(100)-oriented Si0.5Ge0.5 with a bare surface (tilted dimers, p(2×2) superstructure), B atom (in BF2; bonded to 2 F, and to Ge of the surface) of reacted BF3 (split into BF2 (on Ge) and F (on Si)), at a coverage of 0.82/nm² by r2SCAN ΔSCF on r2SCAN+rVV10 geometries (remark: not checked against measurements; one random arrangement of the alloy; other products may be lower) => initial-state part of the B 1s shift (relative to B bonded to 3 F in gaseous BF3) -1.04 eV